Tc5Si3 (I4/mcm), (001) face
functional: GGA-PBEsol
surface energy σ: 2.43 J m⁻²